Calculated properties

Ag at the (10-11)[1-210] symmetric tilt grain boundary in hcp Ru, one solute atom per 0.66 nm² by RPBE (remark: only its sign in r2SCAN was checked against measurements) => Rice-Wang change in the work of separation per solute atom (negative if embrittling) (solute at its most stable site on either fracture surface) -1.95 eV
glassy SiO2 of low density, one triplet O2 molecule, at the minimum-energy site of one simulation cell, centre 3.25 Å from the closest atom of the guest-free glass, closest contact O···O = 3.19 Å by rev-vdW-DF2 on r²SCAN+rVV10 geometries (remark: not checked against measurements; the glass is a bond-switching model; the search can miss sites where the gas takes an electron or reacts) => solution energy (from the free gas, negative if bound) -0.24 eV
loss of one H atom from adsorbed SiHI to the surface, forming SiI* and H*, on Si-terminated NiSi2(111) by rev-vdW-DF2 => Si-H distance in the transition state (breaking bond) 1.90 Å, magnitude of the transition state's imaginary frequency (rigid slab) 689 cm-1, net Bader charge on the adsorbate in the transition state -0.22 e, zero-point correction to the forward barrier -0.09 eV
reaction Ta(N(CH3)2)2(NH2)* → Ta(N(CH3)2)(NH2)* + N(CH3)2* on N-terminated ε-TaN(10-11) by harmonic transition-state theory on optB88-vdW//rev-vdW-DF2 (remark: the same calculation in rev-vdW-DF2 missed its lab check on barriers) => log10 of the forward rate constant in s⁻¹ (200 °C) 5.5, log10 of the forward rate constant in s⁻¹ (300 °C) 6.7, log10 of the forward rate constant in s⁻¹ (400 °C) 7.6, log10 of the backward rate constant in s⁻¹ (300 °C, per site at unit coverages) 3.8
ruthenium cluster (n = 3) on a monolayer MoSe2 support, lowest-lying isomer found, unreacted with the support by PBEsol (remark: the same calculation in r2SCAN+rVV10 missed its lab check) => binding energy per atom against isolated adatoms (positive if bound) 1.00 eV, energy per atom relative to the bulk metal 3.42 eV, binding energy per atom against free atoms (positive if bound) 4.34 eV
amorphous indium gallium zinc oxide with an atomic ratio of In:Ga:Zn = 1:1:4, Zn atom (bonded to 4 O; 3.57 Å from the defect) at an O vacancy holding one H (charge -1; as H on metal; the missing O was bonded to 1 In, 1 Ga and 1 Zn; nearest metals Ga at 2.0 Å, In at 2.1 Å, Zn at 2.4 Å, In at 3.2 Å and Zn at 3.5 Å) by LAK on r²SCAN geometries (remark: such values missed their lab check; a learned potential made the glass; it may ionize in a larger cell; metals trap two of the electrons, and in HSE06 such forms are almost never as stable as charge +1) => quadrupole coupling C_Q of ⁶⁷Zn -9.5 MHz
Rh, migration of the rhodium vacancy, path: a nearest-neighbour hop by RPBE (remark: the same calculation in PBEsol missed its lab check) => migration volume (positive if pressure raises the barrier) 3.1 Å³, slope of the migration barrier with tensile biaxial strain in the (111) plane (minimum over orientations) -82 meV/%, slope of the migration barrier with tensile biaxial strain in the (111) plane (maximum over orientations) -58 meV/%, slope of the migration barrier with tensile strain under uniaxial stress along [100] (minimum over orientations) -119 meV/%, slope of the migration barrier with tensile strain under uniaxial stress along [100] (maximum over orientations) 31 meV/%
Ta(NMe2)5 adsorbed on bare Ir(111), non-dissociative adsorption, θ = 0.98 nm⁻² by rev-vdW-DF2 (remark: the same calculation in r2SCAN+rVV10 missed its lab check; partly dissociated, with a bond stretched by over 18%) => adsorption energy (negative if bound) -1.45 eV
Nb (Im-3m), substitutional germanium dopant by LAK + defect scattering theory => residual resistivity in the dilute limit 5.49 μΩ cm per at.%
the reaction Al(CH3)ClI* → Al(CH3)I* + Cl* on Al-terminated Al3Ti(110) by RPBE//rev-vdW-DF2 (remark: this method puts whole depositions too far uphill) => reaction energy (each species adsorbed separately) 0.12 eV
gaseous FeH2, name: iron dihydride by ωB97M-V without VV10//ωB97X-D3(BJ) => dipole moment 0.01 D
MoSi2 (I4/mmm), [100](011) slip, interplanar spacing at the slip plane 0.95 Å, 3% compressive strain normal to the slip plane, work against the constant normal stress included by PBEsol on r²SCAN geometries (remark: not checked against measurements) => unstable stacking fault energy (relaxed only along the normal) 2561 mJ/m²